Simulation summary

With r2SCAN+U, we obtain for Ba2CoGe2O7 [P-421m] a shortest Ge–O distance of 1.72 Å, a shortest Co–O distance of 1.98 Å and a shortest Ba–O distance of 2.68 Å. Calculations on In4As3P [Pmm2, no. 25] with r2SCAN+rVV10 yield a shortest In–P distance of 2.56 Å and a shortest In–As distance of 2.62 Å. With r2SCAN+rVV10, we obtain for Ba6Rh2P [C2/m] a shortest Ba–Rh distance of 2.97 Å and a shortest Ba–P distance of 3.28 Å. Calculations on DyFeC2 [Amm2, no. 38] with r2SCAN yield a smallest carbon–carbon separation d_min of 1.41 Å, a shortest Fe–C distance of 1.91 Å and a shortest Dy–C distance of 2.59 Å. With r2SCAN+rVV10, we obtain for Bi4SnTe7 [P-3m1, no. 164] a shortest Bi–Te distance of 3.06 Å and a shortest Sn–Te distance of 3.15 Å. With r2SCAN, we obtain for Ca2Fe9O13 [C2/m, no. 12] a shortest Fe–O distance of 1.88 Å and a shortest Ca–O distance of 2.29 Å. Calculations on Sr2Co(BO3)2 [C2/m, no. 12] with r2SCAN+U yield a shortest B–O distance of 1.37 Å, a shortest Co–O distance of 2.10 Å and a shortest Sr–O distance of 2.58 Å. Calculations on Bi4FeS7 [C2/m, no. 12] with r2SCAN yield a shortest Fe–S distance of 2.39 Å and a shortest Bi–S distance of 2.61 Å. Calculations on BaSr2Ir [Cm, no. 8] with r2SCAN+rVV10 yield a shortest Ba–Ir distance of 2.93 Å and a shortest Sr–Ir distance of 2.94 Å. With r2SCAN+rVV10, we obtain for NaInGe2Cl8 [P-1] a shortest Ge–Cl distance of 2.29 Å, a shortest In–Cl distance of 2.45 Å and a shortest Na–Cl distance of 2.73 Å. With r2SCAN, we obtain for K4SnO4 [P-1, no. 2] a shortest Sn–O distance of 1.96 Å and a shortest K–O distance of 2.61 Å. With r2SCAN, we obtain for Sr3CaFe4O12 [Amm2, no. 38] a shortest Fe–O distance of 1.89 Å, a shortest Ca–O distance of 2.59 Å and a shortest Sr–O distance of 2.63 Å.